DFT results

Q: What does HSE06 hybrid DFT give for a near-interface O vacancy at the nitrided SiO2/Si(001) interface (5.4 Å from interface 1 in a-SiO2, coordinated by 2 Si) (remark: one site in one model; shallow levels aren't counted)?
A: The Fermi-level-independent charge state within the band gap of Si is 0.00 e.

Q: What does r2SCAN meta-GGA give for a Si dangling bond (backed by two Si and one O) with added F near the interface of Al-doped HfO2/SiO2 on Si(001) (0.5 Å into the Si from interface 4, the lower (001) face of Si against SiO2) (remark: one site in one model; shallow levels aren't counted; a lower structure may be missing)?
A: The Fermi-level-independent charge state within the band gap of Si is 0.00 e.